CaGaN [P4/nmm]; r2SCAN; width of hyperbolic range 0.70 eV; mean interband ε2 from 800 to 2500 nm 8.8
Mg2NiPd [P4/mmm, No. 123]; r2SCAN; elastic constant (C11) 162 GPa; elastic constant (C12) 55.5 GPa; elastic constant (C13) 93.2 GPa; elastic constant (C33) 115 GPa; elastic constant (C44) 76.2 GPa; elastic constant (C66) 47.0 GPa
AmHg2Cd [Fm-3m, No. 225]; r2SCAN (remark: One compound that might be among its lowest competing phases, Am13Cd58 (structure by analogy, space group P6_3/mmc, with 142 atoms in its primitive cell), went uncalculated, so the energy above the hull may be too low); energy above hull 0.0 meV/atom
Rb2NaAsBr6 [P21/c]; r2SCAN+rVV10; mean electron effective mass 0.69 electron masses
Y2CoRu3Si4 [P-4m2, No. 115]; r2SCAN; electrons per atom (filled shells, Y 4d) 2.0; band centre from the Fermi level (filled shells, Y 4d) -2.79 eV; electrons per atom (filled shells, Co 3d) 8.0; band centre from the Fermi level (filled shells, Co 3d) -1.76 eV; electrons per atom (filled shells, Ru 4d) 7.6; band centre from the Fermi level (filled shells, Ru 4d) -2.63 eV
NiRuSb4 [P2/m]; r2SCAN; quadrupole coupling size (Ru) 126 MHz; highest NQR line (Ru) 35.6 MHz
URhIn5 [P4/mmm, No. 123]; r2SCAN; volume 23.1 Å³ per atom
CuZnTe2 [I-42d, No. 122]; r2SCAN+rVV10; mean Bader charge (Cu) 0.23 e; mean Bader charge (Zn) 0.53 e; mean Bader charge (Te) -0.38 e
Li2NiRh2O6 [C2/m]; r2SCAN+U; plasma frequency 0.88 eV; rms Fermi velocity 1.03 ×10⁵ m/s; resistivity times mean free path 71.8 ×10⁻¹⁶ Ω m²; lowest plasma frequency 0.56 eV; highest plasma frequency 1.15 eV; resistivity times mean free path along best axis 48.5 ×10⁻¹⁶ Ω m²
Mg5In4 [I4/mmm]; r2SCAN; states at the Fermi level per eV per atom of its element (In 5s) 0.12; states at the Fermi level per eV per atom of its element (In 5p) 0.46
LaGdCu2O2Te2 [P4mm, No. 99]; r2SCAN; electrons per atom (filled shells, Te 5s) 1.7; band centre from the valence band top (filled shells, Te 5s) -11.86 eV; electrons per atom (filled shells, Te 5p) 4.8; band centre from the valence band top (filled shells, Te 5p) -3.39 eV
C20H34N6NiO4 [P-1, No. 2]; r2SCAN+rVV10; volume 8.0 Å³ per atom